Computed values

CoCuLu$_2$O$_6$ (#14) was studied in r2SCAN, where its formation energy per atom equals -2.43 eV/atom.
Ru$_2$S$_2$SnTe (#4) was studied in PBE, where its formation energy per atom equals -0.38 eV/atom.
Within r²SCANh, Sr2ZnGe2OS6 (P-421m) is found to have a formation energy per atom of -1.48 eV/atom.
Within r2SCAN, NdZn2Ga2 (I4/mmm) is found to have a formation energy per atom of -0.53 eV/atom.
Within r²SCAN+rVV10, BaGe2As2 (P42mc) is found to have a formation energy per atom of -0.63 eV/atom.
HoScPd (Pnma) was studied in r2SCAN, where its formation energy per atom equals -0.68 eV/atom.
Within r2SCAN, COsRe$_2$ (#187) is found to have a formation energy per atom of -0.05 eV/atom.
B$_5$MoNb$_4$ (#63) was studied in PBE, where its formation energy per atom equals -0.74 eV/atom.
As$_4$Fe$_3$Na$_2$ (#72) was studied in r2SCAN, where its formation energy per atom equals -0.25 eV/atom.
Within r2SCAN, RbMoF4 (C2, #5) is found to have a formation energy per atom of -2.73 eV/atom.
Within r2SCAN, CsO$_8$S$_2$Sc (#147) is found to have a formation energy per atom of -2.23 eV/atom. Experimentally, CsO8S2Sc (trigonal, anhydrous alum type, P321) has a formation enthalpy of -619.4 kcal/mol (298 K, solution calorimetry).
Within r2SCAN, BaCoH$_7$ (#44) is found to have a formation energy per atom of -0.26 eV/atom.
Gd2Fe2SiC (Immm) was studied in r2SCAN, where its formation energy per atom equals -0.35 eV/atom.
KTe$_2$Ti (#187) was studied in r2SCAN, where its formation energy per atom equals -0.98 eV/atom.
VCl$_2$·2H$_2$O (#4) was studied in r²SCAN+rVV10, where its formation energy per atom equals -1.31 eV/atom.
Within r2SCAN, KPb5F11 (Amm2) is found to have a formation energy per atom of -2.55 eV/atom.